compound  case  theory  remark  valence band maximum below the vacuum level [eV]
ScBiSb2Se6  Mn substituting for Sc in a sheet, 1 in 4  HSE06 hybrid DFT  doubtful  6.2